Simulation summary

gas-phase dissociative electron attachment e⁻ + AlH(OtBu) → AlH⁻ + OtBu
functional: CCSD(T)//ωB97X-D3(BJ)
remark: not checked against measurements
thermodynamic threshold energy at 0 K: 3.33 eV

As1 Pt1 Y1 (space group P63/mmc), crystal structure from r2SCAN
functional: r2SCAN meta-GGA
ρ₀λ product along a (constant mean free path approximation): 41.9 ×10⁻¹⁶ Ω m²
resistivity–mean free path product for transport along c, constant-λ approximation: 20.4 ×10⁻¹⁶ Ω m²
resistivity × mean free path (constant MFP, based on direction-averaged conductivity): 31.0 ×10⁻¹⁶ Ω m²

amorphous HfO2, reaction Hf-O + H2O → Hf-OH + H-O of one molecule with one Hf-O bond, at one 2.2 Å bond picked as typical, with the attacked Hf bonded to 6 O, and the leaving O to 4 Hf at angles of 99°, 102° and 105° to the bond, in the product
functional: r²SCAN+rVV10
remark: a learned potential made the glass; other bonds change too; the attacked bond doesn't fully break
Bader charge on the attacked Hf atom: 2.66 e
QTAIM charge of the leaving O atom: -1.37 e
Bader charge of the molecule-derived O: -1.33 e
partial charge (Bader) on the transferred H: 0.65 e

a 3-atom Cu cluster on monolayer 1T-HfS2, unreacted with the surface
functional: r²SCAN+rVV10
remark: this method missed its lab check; the flat form isn't level
energy of the heaped or upright form less the flat-lying form: -0.19 eV

Si (space group Fd-3m), compression ∥ [100], all other σij = 0
functional: r2SCAN meta-GGA
Young's modulus E in the linear elastic regime: 136 GPa

gaseous Sn(SH)4, name: tetrakis(sulfanyl)tin
functional: binary-encounter-Bethe (BEB) theory on Hartree-Fock orbitals with an ωB97M-V threshold
remark: not checked against measurements
electron-impact ionisation rate coefficient for Maxwellian electrons at kT = 2 eV: 6e-16 m³/s
electron-impact ionisation rate coefficient for Maxwellian electrons at kT = 3 eV: 4.9e-15 m³/s
electron-impact ionisation rate coefficient for Maxwellian electrons at kT = 5 eV: 3.1e-14 m³/s
electron-impact ionisation rate coefficient for Maxwellian electrons at kT = 10 eV: 1.5e-13 m³/s

an isolated pair of neutral Rh and Tl atoms, lowest electronic state found, relative to the separate atoms
functional: scalar-relativistic ωB97M-V
remark: not checked against measurements
interaction energy at a separation of 0.9 Å: 468.9 eV
interaction energy at a separation of 1 Å: 297.1 eV

bixbyite In2O3 (space group Ia-3), interstitial O, charge +1, spin 1/2, about C1 symmetry, nucleus: O with 1 O at 1.32 Å and 2 In at 2.20 to 2.27 Å, 1.32 Å from the atom with the most spin
functional: HSE06 hybrid DFT
isotropic part of the ¹⁷O hyperfine tensor: -35.2 MHz
axial component of the ¹⁷O hyperfine tensor, (A∥ − A_iso)/2: -70.7 MHz
e²qQ/h for ¹⁷O: -14.4 MHz
electric field gradient asymmetry parameter: 0.84
atomic spin population (Voronoi partitioning): 0.393 electrons
site-projected net spin of s character (PAW sphere): 0.007 electrons

amorphous In-Ga oxide (In:Ga = 1:1), O atom (bonded to 3 Ga; to 2 In and 2 Ga without the defect; 1.57 Å from the defect) at an O vacancy (charge +2; the missing O was bonded to 1 In and 2 Ga; nearest metals In at 2.1 Å, Ga at 2.2 Å, Ga at 2.3 Å, Ga at 2.7 Å and Ga at 3.2 Å)
functional: r2SCAN meta-GGA
remark: not checked against measurements; a learned potential made the glass; includes a lasting rearrangement of the glass; without the cell's charged background, about 0.2 eV higher per unit of positive charge; with the core hole its sign may differ
initial-state oxygen 1s core-electron binding energy minus its mean value in the film without defects: 0.39 eV
initial-state O 1s core-level binding energy shift relative to the same atom in the defect-free structure: -0.36 eV

the aqueous oxidation of the In-As bond of In(OH)2(H2O)-AsH2 (a cluster model of InAs) by HO2⁻, 3 further explicit waters, etchant at 1 mol/L, multistep oxidation
functional: LC-ωPBE-D3(BJ)/SMD//B3LYP-D4
remark: this method missed its lab check; includes the metal's uptake of water; the metal may hold too few waters
Gibbs free energy of the reactant complex relative to the separated reactants at 25 °C: -37.9 kJ mol⁻¹
Gibbs energy of the first transition state relative to the separated reactants (As-O forms and O-O breaks, 25 °C): 92.6 kJ/mol
Gibbs energy of the intermediate relative to the separated reactants (with the bond whole and no new group other than water on the metal after the oxidant has split, 25 °C): -289.8 kJ/mol
relative free energy of TS2 at 25 °C (In-As cleavage, separated reactants taken as zero): -275.5 kJ mol⁻¹
ΔGPC relative to isolated reactants (T = 25 °C): -309.8 kJ mol⁻¹

B1 N1 (space group F-43m), point defect Cl(N), q = +2
functional: HSE06 hybrid DFT
remark: from a small supercell, whose images affect the defect strongly
chlorine–boron distance for the 4 closest boron neighbors: 1.84 Å
Cl–B bond-stretching force constant (4 nearest B neighbours): 6.6 eV/Å²

three-step thermal ALD of NiAl with NiCl2, Al(CH3)3 and H2 pulses, in that order, on NiAl(110) with mixed Al–Ni termination, doses: 10 Pa for 2 s then 100 Pa for 10 s then 100 Pa for 10 s, with 5 s purges
functional: a mean-field microkinetic model on r²SCAN+rVV10//rev-vdW-DF2 (worse than guessing on published processes)
remark: this model missed its lab check; growth from the precursor alone may be false; self-limited growth, with solid C favoured; the amount may depend on the film's assumed reach
net per-cycle Al growth at 400 °C: 23 atoms/nm²
net per-cycle Ni growth at 400 °C: 17 atoms/nm²

bare buckled-dimer Si(100)-p(2×2) vs a-Al2O3 (7.2 OH/nm²), initial uptake of AsH3 with no inhibitor, 10 Pa precursor partial pressure
functional: transition-state theory on HSE06-D3(BJ)//r²SCAN+rVV10 (no better than guessing on published processes)
remark: r2SCAN+rVV10 missed its lab check on sticking probabilities; first steps on ideal surfaces, not a film's selectivity; one patch of a glass that a learned potential made; the limits are for a further step that takes 1 s or no time; the slab has a lower form; this approach missed its lab check on selectivity; uptake on Al2O3 may be too low
lower limit of log₁₀[r_uptake(bare Si)/r_uptake(Al2O3)] at 400 °C: 8.8
lower limit of log₁₀[r_uptake(bare Si)/r_uptake(Al2O3)] at 500 °C: 7.2
lower limit of log₁₀[r_uptake(bare Si)/r_uptake(Al2O3)] at 600 °C: 4.9
upper limit at 400 °C of log10(uptake rate on bare Si / uptake rate on Al2O3): 15.5
upper limit at 500 °C of log10(uptake rate on bare Si / uptake rate on Al2O3): 14.7
upper limit at 600 °C of log10(uptake rate on bare Si / uptake rate on Al2O3): 15.4

Cl2 on the bare (101) surface of anatase TiO2, adsorbed as the whole molecule, 0.86 per square nanometre
functional: r²SCAN+rVV10
remark: not checked against measurements
binding energy to the surface (negative if bound): -0.45 eV

bare (111)-oriented iridium surface, Si atom (bonded to 2 F, and to 2 Ir of the surface) of intact adsorbed SiF2, surface concentration Γ = 0.98 nm⁻²
functional: r²SCAN ΔSCF on r²SCAN+rVV10 geometries
remark: not checked against measurements
XPS chemical shift of Si 2p3/2 vs. Si bonded to 2 F in SiF2(g) (adsorbate-free surface work function added): -4.04 eV
Si 2p3/2 BE shift due to initial-state effects, relative to Si with bonds to 2 F in SiF2 vapor, with the adsorbate-free surface's WF added: 0.23 eV
core-hole screening part of ΔEB(Si 2p3/2) relative to Si coordinated by 2 F in SiF2(g), with the adsorbate-free work function Φ added: -4.27 eV

bond scission of adsorbed Ru(OH) that gives RuO* and H* on ruthenium (10-11)
functional: rev-vdW-DF2
remark: this method puts whole depositions too far uphill
ΔE_rxn (species adsorbed separately): -0.14 eV

low-density amorphous structure of InGaZnO4 at 5.53 grams per cubic centimetre, O atom (bonded to 2 Ga and 1 Zn; 3.27 Å from the defect) at an O vacancy (charge +2; the missing O was bonded to 1 In and 2 Ga; nearest metals In at 2.1 Å, Ga at 2.6 Å, Ga at 2.6 Å, In at 3.3 Å and Zn at 3.4 Å)
functional: r2SCAN meta-GGA
remark: not checked against measurements; a learned potential made the glass; without the cell's charged background, about 0.2 eV higher per unit of positive charge; with the core hole its sign may differ
initial-state oxygen 1s core-electron binding energy minus its mean value in the film without defects: 0.13 eV
initial-state O 1s core-level binding energy shift relative to the same atom in the defect-free structure: -0.02 eV

SiO2 on the {0001} faces of 4H-SiC, O atom (bonded to 2 Si at 1.62 to 1.63 Å with an angle of 147°; 3.2 Å from the defect's centre; 3.8 Å into the amorphous SiO2 from the interface at the Si face (0001) of 4H-SiC) at a Si dangling bond (backed by three O) (charge 0; spin moment 1 μB; 4.6 Å into the amorphous SiO2 from the interface at the Si face (0001) of 4H-SiC) in a stack
functional: r²SCAN ΔSCF on HSE06 geometries
remark: atoms' shifts narrowly missed their lab check; one small model of the interface; the mean of any spin-split line
O 1s binding energy shift with respect to the same atom without the defect: -0.01 eV

near-interface O vacancy in Al2O3/GaN(0001), depth 1.1 Å in a-Al2O3 from interface 2 with the N face (000-1) of GaN, site with 3 Al neighbours, EF = EV(GaN), referenced to isolated O2 molecules
functional: HISS
remark: one site in one model; the defect moves or rebonds away from this site; not converged with the cell's size; not checked against measurements
formation energy for a defect charge of -2: 15.17 eV

a-Al2O3 (7.2 OH/nm²), reaction [C2H3O2]* + Mo(cht)(CO)3 → [C2H3O2]Mo(cht)(CO)2* + CO (Mo(cht)(CO)3 = tricarbonyl(cycloheptatriene)molybdenum) at a full inhibitor layer of acetic acid (bound by AcOH + OH* → C2H3O2* + H2O; 5.4 per nm²), less one molecule per cell,, lateral cell area: 1.11 nm²
functional: optB88-vdW//r²SCAN+rVV10
remark: not checked against measurements; from a constrained structure, not a true saddle; one patch of a glass that a learned potential made; the reference layer relaxed to a lower form; the slab has a lower form
apparent activation energy relative to the separated reactants: 0.73 eV
activation energy Ea referenced to the adsorbed state: 1.79 eV

the reaction SiCl2F* → SiClF* + Cl* on Si-terminated PtSi(011) (axes b < a < c)
functional: r²SCAN+rVV10//rev-vdW-DF2
remark: the same calculation in rev-vdW-DF2 missed its lab check
forward activation barrier from the adsorbed reactant: 0.43 eV

CH3NH* dissociation to CH3* + NH* on CoSi2(111)-Si
functional: rev-vdW-DF2
remark: not checked against measurements
ΔE_rxn (species adsorbed separately): 0.42 eV

gaseous HfF3(NH3), name: amminetrifluorohafnium
functional: CCSD(T)//ωB97X-D3(BJ)
remark: not checked against measurements
vertical ionization potential: 6.94 eV
adiabatic ionization potential: 5.84 eV
vertical first electron affinity: 0.67 eV
adiabatic electron affinity: 0.84 eV
E(neutral) − E(anion) at the anion's equilibrium geometry: 1.00 eV

single gas-phase pair of neutral La and Ir atoms, most stable electronic state found, plus sign indicates excess positive charge on the Ir side
functional: scalar-relativistic r²SCAN
dipole moment function μ(R) at R = 0.4 Å: -4.02 D
dipole moment function μ(R) at R = 0.45 Å: -3.60 D
dipole moment function μ(R) at R = 0.5 Å: -1.68 D
dipole moment function μ(R) at R = 0.6 Å: -4.14 D
dipole moment function μ(R) at R = 0.7 Å: -3.43 D
dipole moment function μ(R) at R = 0.8 Å: -0.14 D